Q: What does r²SCAN give for BaPO3F (space group P21/c)?
A: The E_form is -3.12 eV atom⁻¹.

Task: estimate the HSE06 + spin-orbit coupling result for tetragonal Sr2Bi (space group I4/mmm).
Answer: undoped electrical conductivity over relaxation time along the a axis at 300 K 10 ×10¹⁸ per Ω m s, undoped electrical conductivity over relaxation time along the a axis at 600 K 17 ×10¹⁸ per Ω m s, undoped electrical conductivity over relaxation time along the a axis at 900 K 22 ×10¹⁸ per Ω m s, σ_c/τ (undoped, 300 K) 1.4 ×10¹⁸ per Ω m s, σ_c/τ (undoped, 600 K) 1.8 ×10¹⁸ per Ω m s and σ_c/τ (undoped, 900 K) 2.2 ×10¹⁸ per Ω m s

Q: What does r2SCAN+rVV10 give for tetragonal K2PtBr4 (space group P4/mmm)?
A: The single-axis rms displacement u_rms (K, 298 K) is 0.169 Å, the single-axis rms displacement u_rms (Pt, 298 K) is 0.137 Å and the single-axis rms displacement u_rms (Br, 298 K) is 0.157 Å.

Task: estimate the r2SCAN and r2SCAN+rVV10 result for orthorhombic Sr(OH)2·H2O (space group Pmc21).
Answer: static relative permittivity 7.0

Task: estimate the r2SCAN and r2SCAN+rVV10 result for trigonal ordered Mg0.5Zn0.5Se (space group P3m1).
Answer: frequency of the highest polar LO mode 337 cm-1

Task: estimate the r²SCAN result for tetragonal Cs8Ta6O19 (space group I4/m) (at T = 600 K).
Answer: frequency at which the normalised accumulated lattice thermal conductivity for 100 nm crystallites reaches 50% 23 cm-1 and frequency at which the normalised accumulated lattice thermal conductivity for 100 nm crystallites reaches 90% 407 cm-1

Q: What does r2SCAN+rVV10 give for hexagonal MgSe (space group P63/m)?
A: The vibrational contribution to the free energy at 50 K is 34 meV/atom, the vibrational contribution to the free energy at 100 K is 30 meV/atom, the vibrational contribution to the free energy at 200 K is 10 meV/atom, the vibrational contribution to the free energy at 298 K is -19 meV/atom, the vibrational contribution to the free energy at 600 K is -152 meV/atom and the vibrational contribution to the free energy at 1000 K is -388 meV/atom.

Q: What does r²SCAN give for triclinic Gd2W2O9 (space group P-1) (at T = 300 K)?
A: The median phonon MFP for thermal transport is 22 nm, the median phonon group velocity (heat-carrying modes) is 2.4 km/s and the median τ of heat-carrying phonons is 7.9 ps.